* one H2O molecule on free-standing monolayer h-BN with a 13-atom hole of the three rings about one B, singly H-terminated at all 9 rim atoms, at the top of the permeation barrier: r2SCAN+rVV10 highest harmonic wavenumber of the guest with the sheet frozen 3896 cm-1, 2nd highest harmonic vibrational frequency of the guest (sheet fixed) 3790 cm-1, harmonic vib. freq. of the guest (3rd highest, fixed host) 1606 cm-1, ω_harm of the guest (frozen membrane, 4th highest mode) 259 cm-1, ω_harm of the guest (frozen membrane, 5th highest mode) 185 cm-1, ν_imag along the path (sheet atoms frozen) 127 cm-1
* single O2 molecule on suspended graphene with a two-atom vacancy surrounded by 4 O dopants substituting the rim carbons, at the top of the permeation barrier: r2SCAN+rVV10 highest harmonic wavenumber of the guest with the sheet frozen 1599 cm-1, 2nd highest harmonic vibrational frequency of the guest (sheet fixed) 408 cm-1, harmonic vib. freq. of the guest (3rd highest, fixed host) 381 cm-1, ω_harm of the guest (frozen membrane, 4th highest mode) 341 cm-1, ω_harm of the guest (frozen membrane, 5th highest mode) 335 cm-1, ν_imag along the path (sheet atoms frozen) 141 cm-1
* one H atom on free-standing monolayer 1H-WSe2 with one Se vacancy in the upper face, at the transition state for passing through: r2SCAN+rVV10 (remark: the highest hop lies on one face, not in the crossing; within the noise) 3rd highest guest frequency from a partial Hessian with the sheet frozen, negative if imaginary -141 cm-1
* one F atom on free-standing graphene with a six-atom hole (one ring) whose 6 rim atoms are replaced by N, at the transition state for passing through: r2SCAN+rVV10 (remark: within the noise) 2nd highest harmonic vibrational frequency of the guest (sheet fixed) 56 cm-1, 3rd highest guest frequency from a partial Hessian with the sheet frozen, negative if imaginary -78 cm-1
* one N atom on free-standing graphene with a divacancy whose 4 rim atoms are replaced by O, at the transition state for passing through: r2SCAN+rVV10 (remark: bonds of the sheet break open) highest harmonic wavenumber of the guest with the sheet frozen 1133 cm-1, 2nd highest harmonic vibrational frequency of the guest (sheet fixed) 338 cm-1, 3rd highest guest frequency from a partial Hessian with the sheet frozen, negative if imaginary -169 cm-1
* single O atom on a freestanding 1H-WSe2 monolayer with one Se vacancy in the top surface, at the top of the permeation barrier: r2SCAN+rVV10 (remark: the highest hop lies on one face, not in the crossing; within the noise) 2nd highest harmonic vibrational frequency of the guest (sheet fixed) 76 cm-1
* one Si atom on free-standing graphene with a 21.8° tilt boundary of pentagons and heptagons, in the landing configuration: r2SCAN+rVV10 highest harmonic wavenumber of the guest with the sheet frozen 380 cm-1, 2nd highest harmonic vibrational frequency of the guest (sheet fixed) 168 cm-1, harmonic vib. freq. of the guest (3rd highest, fixed host) 152 cm-1
* one Ar atom on free-standing graphene with a Stone-Wales defect, at the top of the permeation barrier: r2SCAN+rVV10 (remark: bonds of the sheet break open) highest harmonic wavenumber of the guest with the sheet frozen 516 cm-1, 2nd highest harmonic vibrational frequency of the guest (sheet fixed) 346 cm-1, ν_imag along the path (sheet atoms frozen) 199 cm-1
* one Si atom on free-standing monolayer h-BN with a divacancy, at the transition state for passing through: r2SCAN+rVV10 highest harmonic wavenumber of the guest with the sheet frozen 537 cm-1, 2nd highest harmonic vibrational frequency of the guest (sheet fixed) 509 cm-1, harmonic vib. freq. of the guest (3rd highest, fixed host) 108 cm-1